Calculated properties

Calculations on a V_O–2H complex near the a-SiO2/a-InGaZnO4 interface in model 2 (5.7 Å deep in a-SiO2, measured from interface 1) with HISS (remark: one site in one model; the passivant doesn't stay bonded at the defect; includes a wider rearrangement of the stack; its depth differs with its charge; not checked against measurements) yield a ΔE of the passivation reaction with H2 molecules as reference, EF = midgap of a-InGaZnO4 (ΔE < 0 exothermic) of -1.46 eV.